DFT results

Al6 Nb1 Ta1 [Cmmm]; DFT-PBEsol; mean distance from Nb to its 12 nearest neighbours 2.813 Å